DFT results

Formula & Space group & System & Theory & Remark & Result \\
\hline
Ga₃MgY₄ & P4/mmm & silver atom occupying a magnesium lattice site, 1 of 4 replaced & PBEsol & - & substitution energy -0.55 eV \\
La2ZrRh4Sb3 & P-4m2 & neutral Sb interstitial, 30-atom cell, from the pure elements & r2SCAN & - & formation energy 2.83 eV \\
CuTi₂V₂ & Fmmm & - & MACE-MPA-0 (machine-learned potential) & - & volume 14.5 Å³ per atom \\
Co₂Ni & - & thin film exposing the (001) face, around 10 Å thick, {100} surface in the parent cubic setting, substitutional Fe on the outermost Co sites & HSEsol & - & computed band gap 0.00 eV \\
AlF₆K₂ & - & thin film exposing the (10-10) face, ~10 Å thick, indexed on the ordered crystal's axes, outermost K replaced by Rb & r2SCAN & - & computed band gap 0.00 eV \\
NO₃Sc₃ & P2₁/m & silicon atom occupying a nitrogen lattice site, 1 of 4 replaced & PBEsol & doubtful: the moment doesn't fit the electron count, so bands are partly filled on this k-mesh & computed widest gap near the Fermi level 0.696 eV; computed gap between filled and empty levels 0.000 eV \\
Al₂In₅Sb₇ & P1 & neutral antisite antimony on the indium sublattice (site 2 of 3), 42-atom supercell, referenced to the pure elements & r2SCAN & doubtful & formation energy 1.68 eV \\
Y4S3O4 & Amm2 & - & PBEsol & - & hole mass (harmonic mean over directions) 0.873 m_e \\